According to r²SCAN+rVV10, Pbcn W2C(101) on Pbam PbZrO3(011) (remark: this method failed a lab check: work of separation) has an interface separation energy of 2.58 J m⁻².
At the r²SCAN+rVV10 with HSE06 band edges level, a film of hexagonal Dy(0001) on orthorhombic SiSe2(010) (remark: this method failed a lab check: a barrier's change between two metals on one substrate; 4f levels left out) shows a Schottky barrier to the conduction band of 0.839 eV and a Schottky barrier to the valence band of 1.82 eV.
At the r²SCAN+rVV10 with HSE06 band edges level, a film of bcc Na(110) on vacancy-ordered double perovskite Cs2ZrCl6(110) (remark: this method failed a lab check: a barrier's change between two metals on one substrate) shows a Schottky barrier to the conduction band of 0.382 eV and a Schottky barrier to the valence band of 4.54 eV.
At the r²SCAN+rVV10 level, D03 LaMg3(110) on a bcc W(110) substrate shows an interface separation energy of 2.95 J m⁻², a shortest film–substrate distance of 2.77 Å and a Φ(LaMg3) − Φ(W) of -1.32 eV.
According to r²SCAN+rVV10 with HSE06 band edges, Fm-3m Li2Te(111) on P63/mmc MoTe2(0001) has a VBO (Li2Te − MoTe2) of 0.240 eV and a CBO (Li2Te − MoTe2) of 1.95 eV.
At the r²SCAN+rVV10 level, fcc Ag(111) on a trigonal BaMg2P2(10-11) substrate, lattice match 4 shows a shortest film–substrate distance of 2.67 Å and a dipole potential step across the interface of 1.72 eV.
At the r²SCAN+rVV10 level, scheelite-type ZrGeO4(001) on a tetragonal AgYTe2(100) substrate, lattice match 2 shows an interface separation energy of 0.162 J m⁻², a shortest film–substrate distance of 3.15 Å and a dipole potential step across the interface of 0.0610 eV.
According to r²SCAN+rVV10, orthorhombic W2C(010) on a cubic RuAl(110) substrate has an interface separation energy of 4.84 J m⁻², a shortest film–substrate distance of 2.05 Å and a Φ(W2C) − Φ(RuAl) of -0.156 eV.